Within rev-vdW-DF2, RhCl(CO)2* + O* → RhCl(CO)* + CO2* on Rh(111) (9.9 O/nm² precoverage) (surface cell area 1.01 nm²) (remark: this method missed its lab check on clean surfaces' barriers; the layer rearranges into a higher form than its reference, and a lower one may exist; the search may have missed a lower arrangement of the layer; the barrier may be too low, as DFT didn't follow the whole path; DFT didn't follow the whole path) is found to have an activation barrier from reactants adsorbed at infinite separation of 1.32 eV.
Within r2SCAN+rVV10//rev-vdW-DF2, RuCl4* + H* → RuCl3* + HCl* on Ru(0001) (11.8 H/nm² precoverage) (surface cell area 1.02 nm²) (remark: the same calculation in rev-vdW-DF2 missed its lab check on clean surfaces' barriers; the barrier may be too high, as the path starts above the reactants' lowest state; the barrier may be too low, as DFT didn't follow the whole path; DFT didn't follow the whole path) is found to have an activation barrier from reactants adsorbed at infinite separation of 2.55 eV.
the reaction Ir(EtCp)(cod)* + O* → Ir(cod)* + cyclo[C(CH2CH3)(O)CHCHCHCH]* on Ir(100) (cod: 1,5-cyclooctadiene) was studied in rev-vdW-DF2 (remark: this method missed its lab check; the path may rise further; only an estimate, as no saddle converged), where its activation barrier from reactants adsorbed at infinite separation equals 0.42 eV.
the elementary step cyclo[CCHCH2CHCCHCH2CH]* + O* -> cyclo[CCCH2CHCCHCH2CH]* + OH* on the Pt(111) surface was studied in optB88-vdW//rev-vdW-DF2 (remark: the same calculation in rev-vdW-DF2 missed its lab check), where its activation barrier from reactants adsorbed at infinite separation equals 1.52 eV.
the reaction Ti(N(CH3)2)2Cl2* + H* → Ti(N(CH3)2)Cl2* + HN(CH3)2* on Si-terminated C54-TiSi2(111) precovered with 13.9 H per nm² (surface cell area 1.36 nm²) was studied in optB88-vdW//rev-vdW-DF2 (remark: the same calculation in rev-vdW-DF2 missed its lab check on clean surfaces' barriers; the surface itself rearranges; the layer rearranges into a higher form than its reference, and a lower one may exist; may include a further rebuilding of the surface; the barrier may be too low, as DFT didn't follow the whole path; DFT didn't follow the whole path), where its activation barrier from reactants adsorbed at infinite separation equals 1.63 eV.